DFT results

* B-Ta2O5 (space group C2/c), Cd substituting for Ta, 1 in 8: DFT-LDA (remark: doubtful: it includes the strain energy of another functional's geometry) energy of substitution 13.23 eV
* orthorhombic Tl2Cu2GeTe4 (space group Fmm2), (1 1 0) surface plane, d_slab = 8.3 Å: DFT (PBEsol) surface formation energy 0.23 J/m²